Calculated properties

Crystal, Symmetry, Case, Method, Result
Ge₃ZrO₈, I4̄2m, -, PBEsol, average volume per atom 10.0 Å³/atom
Ba₂TiPbO₆, Fm3̄m, -, WC, C44 83.10 GPa
CoS, P4/nmm, -, LDA, electronic DOS in a window of about ±0.2 eV centered on the Fermi energy 0.968 states/eV per atom; Fermi velocity averaged over the Fermi surface 2.608 10⁵ m/s; spin polarization near E_F 21.52 %; maximum site-projected spin moment 0.212 μB
ordered In₀.₅Ga₀.₅S₀.₂₅Se₀.₇₅, -, "2D form, in-plane ε_xx = ε_yy = +2.4%", r2SCAN, ΔE vs. the undeformed cell 9.413 meV/atom; avg. in-plane σ_2D (tension > 0) 1.925 N/m